Simulation summary

formula & system & theory & remark & result \\
\hline
breaking of the silicon-silicon bond in SiF3-SiH2SiH3 (a molecular model of silicon) by the F⁻ ion in water & extra explicit waters: 3, etchant: 1 M, mechanism: associative & ωB97M-V/SMD//B3LYP-D4 & this method missed its lab check & electronic energy of INT1 (adduct) relative to the isolated reactants -97.9 kJ/mol; Eel(TS2, Si–O forming) − Eel(separated reactants) -80.0 kJ/mol; electronic energy of the second intermediate (adduct) relative to the isolated reactants -92.9 kJ/mol; electronic energy of the third transition state relative to the separated reactants (Si-Si breaks) -33.7 kJ/mol; ΔEel of INT3 relative to the separated reactants, bond broken and new group on the center -44.3 kJ/mol; E(TS4) − E(separated reactants), 2 H transfers -44.1 kJ/mol \\
the aqueous cleavage of the Si-As bond of SiF3-AsH2 (a cluster model of arsenic-doped silicon) by HF2⁻ & 3 further explicit waters, etchant at 1 mol/L, associative path & ωB97M-V/SMD//B3LYP-D4 & this method missed its lab check & electronic energy of INT1 (adduct) relative to the isolated reactants -78.0 kJ/mol; ΔE_TS2 vs. isolated reactants, Si-F formation + H transfer -55.0 kJ/mol; electronic energy of the second intermediate (adduct) relative to the isolated reactants -84.2 kJ/mol; electronic energy of the third transition state relative to the separated reactants, Si-As breaks and 2 H transfers -62.6 kJ/mol; electronic energy of the exit-channel complex relative to the separated-reactant asymptote -188.6 kJ/mol \\
breaking of the Si-P bond of SiF3-PH2 by H2O in water, with SiF3-PH2 as a cluster model of P-doped silicon & model with 3 extra explicit waters, reacting associatively in pure water & ωB97M-V/SMD//B3LYP-D4 & this method missed its lab check & electronic energy of INT1 (adduct) relative to the isolated reactants -35.3 kJ/mol; ΔE(TS2, H transfer) relative to separated reactants -28.3 kJ/mol; electronic energy of the second intermediate (adduct) relative to the isolated reactants -42.2 kJ/mol; electronic energy of TS3 (2 H transfers) relative to the separated reactants 6.3 kJ/mol; Eel(INT3, adduct) − Eel(separated reactants) -28.9 kJ/mol; ΔEel for separated reactants → Int4 (adduct) -79.9 kJ/mol \\